Calculated properties

We ran PET-OMat-S (machine-learned potential) on MnSe4TeZn4 in I-4, #82 and found that its V/N is 25.1 Å³/atom. When Sr2In6Ga in P-3m1 (on the lattice of Sr2In6Sn) is calculated with MACE-MPA-0 (machine-learned potential), the elastic stiffness constant C44 is 8.98 GPa, the ν (Hill average) is 0.327, the aggregate compressional wave velocity V_P is 2.444 km/s, the shear sound speed (polycrystalline) is 1.240 km/s and the Debye temperature from elastic constants is 133.3 K. We ran LDA (VWN) on Ta3Ni5 in Cmmm and found that its calculated band gap E_g is 0.00 eV. We ran MACE-MPA-0 (machine-learned potential) on AlIn3P2Sb2 in P-4m2, #115 (remark: without LO-TO splitting) and found that its highest Γ-point phonon frequency is 343 cm⁻¹.